First-principles data

MoN [P63/mmc], -1.5% biaxial strain in the (11-20) plane, other dimensions held by DFT-HSE06 -> N(E) within ~0.2 eV of E<sub>F</sub> 0.268 states/eV per atom, strain energy E<sub>s</sub> 14.16 meV/atom, average of the two in-plane principal stresses (tension taken as positive) -16.03 GPa
Al<sub>3</sub>Rh<sub>2</sub>Ru [P4/mmm, tetragonal] by LAK -> N(E) within ~0.2 eV of E<sub>F</sub> 0.255 states/eV per atom
InTi<sub>2</sub>N [R-3m, rhombohedral] by DFT-HSE06 -> N(E) within ~0.2 eV of E<sub>F</sub> 0.369 states/eV per atom, average Fermi velocity 3.397 10⁵ m/s, G<sub>Hill</sub> 97.22 GPa, Hill-averaged Young's modulus 242.2 GPa, second-order elastic constant C<sub>11</sub> 316.7 GPa, second-order elastic constant C<sub>12</sub> 75.28 GPa
LaCoSb [I41md], on the lattice of LaCoAs by DFT-r2SCAN -> N(E) within ~0.2 eV of E<sub>F</sub> 0.930 states/eV per atom, second-order elastic constant C<sub>11</sub> 193.5 GPa, second-order elastic constant C<sub>12</sub> 136.8 GPa, second-order elastic constant C<sub>13</sub> 164.1 GPa, second-order elastic constant C<sub>33</sub> 219.5 GPa, second-order elastic constant C<sub>44</sub> -22.50 GPa